Calculated properties

## monoclinic lanthanum metaborate (C2/c, no. 15)
Meep, on r2SCAN with the gap of HSE06 results
efficiency of one zone of a flat lens at a wavelength of 365 nm: 30.9 %

## BaGa12O19 (P63/mmc)
DFT-HSE06 results
computed Eg^dir: 4.18 eV

## tetragonal Ga2TeSe2 (I41md, no. 109)
derived from AMSET without the carriers' screening of phonons (r2SCAN's bands fitted to HSE06's, with spin-orbit coupling), and from the phonons' Boltzmann equation (r2SCAN+rVV10) results
p-type zT_max at 600 K with κ_lat extrapolated from 300 K: 0.132

## monoclinic scandium oxyorthosilicate (C2/c, no. 15)
DFT-r2SCAN results
shear modulus G: 77 GPa
E: 200 GPa

## rhombohedral bismuth telluride Bi8Te3 (R-3m, no. 166), (0001) face
r2SCAN+D4 results
surface energy γ: 0.19 J/m^2

## MoTe2 (P21/m)
r2SCAN+rVV10 results
net magnetization: 0.00 Bohr magnetons per atom

## MnCoP2 (Pmc21)
DFT-r2SCAN results
computed band-gap energy: 0.00 eV

## orthorhombic Cd4Te3Se (Pmm2, no. 25), (122) face
DFT-r2SCAN results
surface energy γ: 0.28 J/m^2

## triclinic manganese tantalum oxide MnTaO4 (P-1, no. 2)
r2SCAN+U results
maximum on-site magnetic moment: 3.33 μ_B
saturation magnetization: 0.00 T
FM stabilisation energy against the most favourable competing order: -15 meV per magnetic atom

## MgAg3Al (P21/c), (31-2) surface
DFT-r2SCAN results
E_vac − EF: 4.25 eV

## monoclinic calcium holmium molybdenum oxide Ca2HoMoO6 (P21/c, no. 14)
DFT-r2SCAN results
reflectivity at 58.4 nm (TDDFT): 5.1 %
reflectivity at 30.4 nm (TDDFT): 4.11 %
absorption length at 58.4 nm (TDDFT): 10.5 nm
absorption length at 30.4 nm (TDDFT): 9.3 nm

## BiSc3Te2 (Immm)
r2SCAN+D4 results
intermediate-to-maximum principal plasma frequency ratio: 0.96
fraction of incident solar radiation absorbed by a flat surface: 58 %

## tetragonal Hg2SeS (I-42d, no. 122)
G0W0@r2SCAN results
G0W0 band narrowing at the Fermi level (r2SCAN starting point): -20 %
occupied quasiparticle bandwidth from one-shot GW on r2SCAN: 7.71 eV
Z(EF) from r2SCAN-based G0W0: 0.724

## Sc5N4 (I4/m), spin-orbit: if heavy
phonons alone in r2SCAN, at 300 K results
intrinsic (phonon-limited) resistivity ρ at 300 K: 22.09 μΩ-cm
electron MFP at 300 K (r²SCAN, incl. SOC correction if any): 12.5 nm

## orthorhombic NaLa(CO3)2 (Pmc21, no. 26)
DFT-HSE06 results
net magnetization: 0.00 Bohr magnetons per atom

## hexagonal radium tantalum selenide RaTaSe3 (P63/mmc, no. 194)
r2SCAN+rVV10, from the Fermi surface results
⟨ħω_p⟩: 2.05 eV